DFT results

[the study of a defect (r2SCAN, against HSE06's band edges)] Ba2Sr2SnTe5 [C2], H_i defect: defect formation energy E_f (E_F at midgap, most favorable chemical potentials) = 1.53 eV
[the study of a defect (r2SCAN, against HSE06's band edges)] Cu4Si4As4SeS3 [Pm], H_i defect: defect formation energy E_f (E_F at midgap, most favorable chemical potentials) = 1.61 eV
[the study of a defect (r2SCAN, against HSE06's band edges)] Sr3SnTe4 [R-3m], Na_Sr defect: defect formation energy E_f (E_F at midgap, most favorable chemical potentials) = -0.30 eV
[the study of a defect (r2SCAN+rVV10, against HSE06's band edges)] Ag2HgSnSe3S [Cm], H_i defect: defect formation energy E_f (E_F at midgap, most favorable chemical potentials) = 0.77 eV
[the study of a defect (r2SCAN, against HSE06's band edges)] zircon-type hafnium silicate, Cu_i defect: defect formation energy E_f (E_F at midgap, most favorable chemical potentials) = 3.47 eV, formation energy of interstitial Cu at mid-gap, referenced to elemental Cu = 3.47 eV
[the study of a defect (r2SCAN+rVV10, against HSE06's band edges)] Li7Ag2As3 [P6_3cm], H_i defect: defect formation energy E_f (E_F at midgap, most favorable chemical potentials) = 1.37 eV
[the study of a defect (r2SCAN, against HSE06's band edges)] Ba2Si3O8 [P21], N on O's site: defect formation energy E_f (E_F at midgap, most favorable chemical potentials) = 1.64 eV
[the study of a defect (r2SCAN, against HSE06's band edges, with one trapped carrier's self-interaction removed)] Be2AsI [I-42d], Li on Be's site: defect formation energy E_f (E_F at midgap, most favorable chemical potentials) = 1.26 eV